Computed values

[PET-OMat-S (machine-learned potential)] ScNbMn2 in P4/mmm: elastic constant C44 = 44.47 GPa, polycrystalline Poisson's ratio ν (Hill average) = 0.270, longitudinal sound speed in the polycrystalline material = 5.067 km s⁻¹, aggregate shear-wave velocity V_S = 2.846 km s⁻¹, Debye temperature from elastic constants = 379.5 K
[Stillinger-Weber (force field)] tetragonal Hg₆S₃Se₂Te in P-4m2, no. 115: elastic constant C44 = 24.40 GPa, polycrystalline Poisson's ratio ν (Hill average) = 0.347, longitudinal sound speed in the polycrystalline material = 3.197 km s⁻¹, aggregate shear-wave velocity V_S = 1.547 km s⁻¹, Debye temperature from elastic constants = 171.8 K
[SevenNet-0 (machine-learned potential)] trigonal SrCd₂N₂ in P-3m1, no. 164: elastic constant C44 = 40.89 GPa, polycrystalline Poisson's ratio ν (Hill average) = 0.293, longitudinal sound speed in the polycrystalline material = 4.269 km s⁻¹, aggregate shear-wave velocity V_S = 2.309 km s⁻¹, Debye temperature from elastic constants = 298.7 K
[MACE-MPA-0 (machine-learned potential)] hexagonal TiZrWN₃ in P-6, no. 174: elastic constant C44 = 75.64 GPa, polycrystalline Poisson's ratio ν (Hill average) = 0.333, longitudinal sound speed in the polycrystalline material = 6.873 km s⁻¹, aggregate shear-wave velocity V_S = 3.443 km s⁻¹, Debye temperature from elastic constants = 525.4 K